DFT results

second intermediate in the aqueous oxidation of the Ge-Si bond of GeH(OH)2-SiH3 (a cluster model of SiGe) by H2O2 with HCl, 3 further explicit waters, etchant at 1 mol/L, its parts already together, multistep oxidation; at this point: with the bond broken and nothing in its place; B3LYP-D4/C-PCM; Ge–Si distance to the leaving group: 5.711 Å
β-Si₃N₄(0001) (NH₂: 6.0 nm⁻², NH: 6.0 nm⁻²), band of the umbrella of CH3 bonded to C (one mode per cell) at the reacting site after the step N-H* + Ru(EtCp)(dmpd) → N-Ru(EtCp)* + Hdmpd (dmpd = 2,4-dimethylpentadienyl), computational cell 1.5 nm² in area; rev-vdW-DF2 (remark: such values missed their lab check in r2SCAN+rVV10; the product may have lower forms); harmonic frequency: 1352 1/cm
MgZnO₂ in space group Pmc2₁ doped to 1.3×10²¹ cm⁻³ with Al on the Mg sublattice (6.25% of sites), neutral dopants arranged periodically in an ordered alloy, fixed undoped r2SCAN cell, without spin-orbit interaction; TASK on r2SCAN geometries (remark: the same calculation in HSE06 missed its lab check); a-axis optical effective mass of the pure host with the Fermi level rigidly shifted to give the same electron density: 0.502 m₀; conductivity effective mass along b for the undoped host with rigid bands filled to the same electron concentration: 0.531 m₀; c-axis electron conductivity mass of the pristine host under equivalent rigid-band n-type doping: 0.513 m₀
Al₇InN₈ (Cm), Moᵢ, alloy with ordered site occupancies; DD-RSH-CAM (remark: a lower state may be missing; less sure for a partly filled d or f shell; this method missed its lab check); (+1/0) charge transition level below the CBM: 0.67 eV
bare MgO(100) surface, ordered monolayer of the phosphonic acid C6H7O3P (R-PO(OH)2 → RPO3H* + H*, R = phenyl, H* on a surface anion), coverage 4.55 molecules nm⁻², 2 per surface cell; BEEF-vdW on rev-vdW-DF2 geometries (remark: not checked against measurements; protons moved, so the layer isn't quite the equation's product; the molecules pull a cation off the surface, and may etch it); SAM formation energy per molecule vs the unfunctionalized surface and gas-phase precursor (negative if exothermic): -2.37 eV
a 6-atom Mn cluster on TiN(111), with a full layer of NH in the places of the next N; r2SCAN+rVV10 (remark: an idealized termination; this method missed its lab check; reactions weren't searched for, so a lower one may exist); energy of a surface-bond-breaking form relative to the ground-state intact form: -5.02 eV
indium zinc oxide (amorphous, 2 In per 1 Zn), In atom (bonded to 6 O; 3.32 Å from the defect) at an O vacancy holding one H (charge -1; as H on metal; the missing O was bonded to 3 In; nearest metals In at 1.7 Å, In at 1.9 Å, In at 2.2 Å, In at 3.3 Å and In at 3.7 Å); LAK on r2SCAN geometries (remark: such values missed their lab check, which had only other elements; a learned potential made the glass; it may ionize in a larger cell; metals trap two of the electrons, and in HSE06 such forms are almost never as stable as charge +1); ¹¹⁵In quadrupolar coupling constant C_Q: 187 MHz
quartz (SiO₂) (P3₂21), N_O–Fᵢ, spin-polarized, total moment 1 μB at charge state -1 and 0 μB at charge state -2; r2SCAN + one-dimensional multiphonon theory with HSE06 coupling (remark: it has rearranged away from the named sites; the pair isn't bound at some charges; one vibration describes it poorly; the repulsion is overstated; depends on where the coupling is taken; such values missed their lab check badly, and real capture can be far faster); direct multiphonon-emission cross section for conduction-band electron capture at 300 K, q = -1: 7.2e-19 cm²
Si₂H₆ on hydroxylated wz-ZnO(0001) with 5.6 nm⁻² bridging OH, molecular adsorption, coverage 0.92 nm⁻²; r2SCAN+rVV10 (remark: not checked against measurements; the slab has an unscreened polarization field; at best metastable, as a reacted form is lower in r2SCAN+rVV10; a bond of the surface opens); E_slab+ads − E_slab − E_ads,free: -0.94 eV
fluorinated anatase TiO₂(101) slab with F densities of 5.2 nm⁻² (terminal) and 5.2 nm⁻² (bridging), surface Ti atom (bonded to 2 F and 4 O, and to N of the adsorbate; 1.3 Å below the adsorbate-free surface's top heavy atom) beside intact adsorbed pyridine, at a coverage of 0.86/nm²; HSE06 ΔSCF on r2SCAN+rVV10 geometries (remark: its lab check passed, but had no case like this; its calibration, in a metal, may not carry over; less sure, as electrons probably drifted into a level that the hole pulls down; less sure for a transition metal in a compound); Ti 2p3/2 BE (vs. E_vac of the adsorbate-free surface, one-point calibration to experiment): 466.09 eV
fluorinated (-111)-oriented surface of monoclinic-phase HfO₂ with fluorine at 18.3 atoms per square nanometre, one impact of a neutral 25 eV Ar atom, incident at 30° from the normal, on a line that passes 1.72 Å from F 1.0 Å above the top and 1.09 Å from Hf 0.5 Å below the top, slab at 0 K, at the moment of the greatest force on the projectile; RPBE on r2SCAN geometries (remark: not checked against measurements; one trajectory, not a mean); potential energy with respect to the substrate at rest and the projectile at infinite separation: 10.85 eV
gas-phase reaction HfCp2Cl2 + cyclo[CH2SiH2CH2SiH2] → Hf(CH2SiH2CH2SiH2(cyclo[CHCHCHCHCH]))CpCl2, second reactant: a molecular model of a carbosilane ring of two Si; surface modeled: a low-k organosilicate; ωB97X-D3(BJ); hafnium–carbon distance across the broken bond in the product: 5.19 Å; Mayer bond index for the cleaved Hf-C bond in the product: 0.00; new Hf–C bond length in the product: 2.20 Å; BO_Mayer(Hf–C) of the new bond in the product: 0.99; new Si–C bond length in the product: 1.91 Å; BO_Mayer(Si–C) of the new bond in the product: 0.92
GaN(0001), with three Cl for every four top Ga atoms, one impact of a neutral 15 eV Ar atom, incident along the normal, aimed at a point 0.1 Å from the middle of the widest gap between the top atoms, on a line that passes 0.89 Å from Ga 0.1 Å below the top and 0.96 Å from N 0.7 Å below the top, slab at 0 K, depths below the host's highest atom, negative above it; r2SCAN molecular dynamics (remark: one trajectory, not a mean); change in potential energy ΔU at t = 1.3 fs: -0.03 eV; change in potential energy ΔU at t = 8.9 fs: 0.09 eV; change in potential energy ΔU at t = 16.6 fs: 0.78 eV; change in potential energy ΔU at t = 24.7 fs: 2.65 eV; change in potential energy ΔU at t = 33.5 fs: 4.45 eV; change in potential energy ΔU at t = 43.6 fs: 5.18 eV
bare β-Ga2O3(010), Si atom (in F3Si; bonded to 3 F, and to O of the surface) of reacted SiF4 (split into F3Si (on Ga and O) and F (on Ga)), coverage 0.73 per nm²; PBEsol ΔSCF on r2SCAN+rVV10 geometries (remark: its lab check passed, but had no case like this; the surface is metastable, as it has a lower form; other products may be lower); Si 2p3/2 BE (vs. E_vac of the adsorbate-free surface, one-point calibration to experiment): 109.94 eV
SiH₄* → SiH₃* + H* step on ruthenium(0001) carrying 3.1 preadsorbed N,N'-dimethylacetamidinate (Me-amd) ligands per nm², 1.59 nm² cell, Me-amd: N,N'-dimethylacetamidinate; optB88-vdW//rev-vdW-DF2 (remark: the same calculation in rev-vdW-DF2 missed its lab check on clean surfaces' barriers; any barrier to entering the layer is left out); E_TS relative to the gas-phase reactant: -1.54 eV
In-Ga-Zn oxide (amorphous, 4:1:1 metal atomic ratio), O atom (bonded to 3 In; 2.63 Å from the defect) at an O vacancy holding one H (charge -1; as H on metal; the missing O was bonded to 1 In and 2 Ga; nearest metals Ga at 1.6 Å, In at 1.7 Å, Ga at 2.1 Å, In at 3.5 Å and In at 3.6 Å); r2SCAN (remark: not checked against measurements; a learned potential made the glass; it may ionize in a larger cell; metals trap two of the electrons, and in HSE06 such forms are almost never as stable as charge +1; without the cell's charged background, about 0.2 eV higher per unit of positive charge; with the core hole its sign may differ); initial-state O 1s core-level binding energy shift relative to the O average in the defect-free film: 0.17 eV; initial-state O 1s core-level shift (CLS) from the same atom's binding energy in the pristine structure: 0.02 eV